[LDA] In3BiTe4 [Pmmn], Pb substituting for In (site 2 of 2), 1 in 12 (remark: doubtful: it includes the strain energy of another functional's geometry): substitution energy E_sub = 0.0 eV
[GGA-PBEsol] LuGaC [P21/m]: elastic Debye temperature θD = 403.2 K
[rVV10] PdSe2O5 [C2/c, monoclinic], Pd-site Ag (Ag_Pd), substituted fraction x = 1/4: total spin magnetic moment of the cell = 1 Bohr magnetons, highest spin moment of any atom = 0.404 Bohr magnetons
[MACE-MPA-0 (machine-learned potential)] Y6In2NO [Fm-3m, cubic], neutral O vacancy (V_O), 40-atom host supercell, chemical potentials taken from the elemental phases: formation energy E_f = 6.5 eV
[rev-vdW-DF2] NbRh2Al3 [P4/mmm, tetragonal], (1 1 0) slab, slab thickness = 8.3 Å: work function = 4.7 eV
[GGA-PBEsol] La2Ag2Al3 [C2/m], Ga substituting for Al (5-fold site), 1 in 12: DOS within ~0.4 eV of EF = 0.640 states/eV per atom
[r²SCAN] YIn6 [P4/nbm, tetragonal]: cell parameter a = 6.630 Å, unit-cell parameter c = 8.398 Å, calculated density = 6.997 g/cm^3, avg. NN distance rNN = 2.927 Å, separation of the closest pair of atoms = 2.706 Å
[vdW-DF-cx] rutile SnO2 [P42/mnm, tetragonal], (1 0 1) slab, slab thickness = 13.3 Å (remark: doubtful: it includes the strain energy of another functional's geometry): surface formation energy = 1.8 J/m2
[HSE] KLi6BiO6 [R-3m, rhombohedral], neutral Li vacancy (V_Li), 28-atom host supercell, chemical potentials taken from the elemental phases (remark: doubtful: it includes the strain energy of another functional's geometry): formation energy E_f = 5.2 eV
[GGA-PBEsol] ordered Ba0.5Sr0.25Ca0.25 [R3m, rhombohedral], (11-20) slab, slab thickness = 4.2 Å (remark: doubtful: the cells may differ in a second way, such as a distortion that only some of them made, so their differences needn't come from the stated change): DOS within ~0.2 eV of EF = 1.995 states/eV per atom
[GGA-PBEsol] Zr7As4 [P-1, triclinic], As-site Bi (Bi_As) (site 4 of 4), substituted fraction x = 1/16: DOS within ~0.4 eV of EF = 0.701 states/eV per atom
[GGA-PBEsol] TiAu2Zn2 [Cmcm], neutral Zn vacancy (14-fold site), 30-atom cell: DOS within ~0.4 eV of EF = 0.504 states/eV per atom
[HSE12s] Y6AsSe5 [C2/m], (010) surface, 12.1 Å film: DOS within ~0.2 eV of EF = 0.406 states/eV per atom
[r²SCAN] V3Se4 [P63/m, hexagonal], (0001) slab, slab thickness = 5.0 Å: work function = 4.8 eV
[r²SCAN] La6As2P3Se [P-1, triclinic], As-site Sn (Sn_As), substituted fraction x = 1/6 (remark: doubtful: the average over energy may be far from the value at the Fermi level itself, and can even change the other way): DOS within ~0.4 eV of EF = 0.208 states/eV per atom
[HISS] MoPt2Cu [P4/mmm, tetragonal], (1 1 0) slab, slab thickness = 5.8 Å: DOS within ~0.2 eV of EF = 0.381 states/eV per atom
[GGA-PBEsol] Rb2LaOsO6 [Fm-3m]: softest optical mode frequency at q = 0 (negative if unstable) = 96.35 cm-1
[MS0] Ti3HfCN3 [Amm2, orthorhombic]: DOS within ~0.4 eV of EF = 0.339 states/eV per atom
[LDA] Y2ZnAl [Amm2, orthorhombic]: DOS within ~0.4 eV of EF = 1.046 states/eV per atom
[r²SCAN] LiSrP [P63/mmc, hexagonal], neutral Sr vacancy (V_Sr), 24-atom supercell: calculated largest energy gap near the Fermi level = 1.572 eV, calculated E_LUMO − E_HOMO = 0.000 eV
[r²SCAN] MnCoAlB2 [Amm2, orthorhombic], (0 1 0) slab, slab thickness = 8.7 Å: surface formation energy = 3.1 J/m2
[r2SCAN+D3(BJ)] Na2CdSnO4 [P2/m, monoclinic], neutral Na vacancy (V_Na) (site 1 of 2), 32-atom supercell: total spin magnetic moment of the cell = 1 Bohr magnetons, highest spin moment of any atom = 0.118 Bohr magnetons
[GGA-PBEsol] Ba5Pd2Au [Fmmm, orthorhombic], neutral Au vacancy (V_Au), 32-atom supercell (remark: doubtful: it relaxed to a cell whose proportions differ from the given one's by over 8%): DOS within ~0.4 eV of EF = 0.749 states/eV per atom
[HSE] Sr2Cu2CoO2Se2 [I4/mmm], (100) surface, 5.8 Å film: highest spin moment of any atom = 2.541 Bohr magnetons
[r²SCAN] La3ZnIn2 [P4/mmm, tetragonal], (1 1 0) slab, slab thickness = 10.6 Å: work function = 2.9 eV
[GGA-PBEsol] NbWCo4 [P-3m1, trigonal], Nb-site Ti (Ti_Nb), substituted fraction x = 1/6: substitution energy E_sub = -0.3 eV
[mTASK] NaAlSe2 [I4/mcm, tetragonal], (1 0 0) slab, slab thickness = 15.1 Å: conduction band minimum below the vacuum level = 1.5 eV
[HSE12s] Fe2Co3Pt2Ni [C2], Li substituting for Ni, 1 in 4 (remark: doubtful: the cells may be in different spin or electronic states, so their differences needn't come from the stated change): DOS within ~0.4 eV of EF = 0.284 states/eV per atom, spin polarisation near the Fermi level = -26.96 %, total spin magnetic moment of the cell = 57.02 Bohr magnetons, highest spin moment of any atom = 3.538 Bohr magnetons
[TM] In5Ga2P6As [R3m, rhombohedral], neutral As on the Ga site (As_Ga) (next to 1 As and 3 P), 42-atom host supercell, chemical potentials taken from the elemental phases (remark: doubtful: it includes the strain energy of another functional's geometry): formation energy E_f = 1.9 eV
[GGA-PBEsol] CaPd2Sn, (100) film, about 8 Å thick (on the ordered crystal's own axes), with Ge for the outermost Sn: avg. NN distance rNN = 2.596 Å, thickness between the outermost atoms = 6.216 Å, separation between a replacement atom and the closest atom in the rest of the thin film = 2.423 Å
[BEEF-vdW] Hf4Mn2Fe3Co3 [P-1] (remark: doubtful: it includes the strain energy of another functional's geometry): E_f = -0.3 eV per atom
[GGA-PBEsol] BaAg2GaGe [P4/nmm, tetragonal]: DOS within ~0.4 eV of EF = 0.538 states/eV per atom